First-principles data

vdW-DF2 run on SiH2Cl2 adsorbed on Ir(111)-(2×2)-O with 0.25 ML O in fcc hollows, undissociated, 0.98 molecules/nm² (remark: at best metastable, as a reacted form is lower in r2SCAN+rVV10) finished: shortest bond from adsorbate H to surface Ir = 1.96 Å